[GGA-PBE] Pd4GeSi3 [Cmc21]: formation energy = -0.49 eV/atom
[MACE-MPA-0+D3(BJ) (machine-learned potential)] monoclinic GeO8SiSn2 [C2]: shear modulus (Hill average) = 13.88 GPa, Young's modulus (Hill average) = 29.61 GPa, Poisson's ratio (Hill average) = 0.067, longitudinal speed of sound in a polycrystal = 2.738 km/s, transverse speed of sound in a polycrystal = 1.866 km/s, elastic Debye temperature = 239.4 K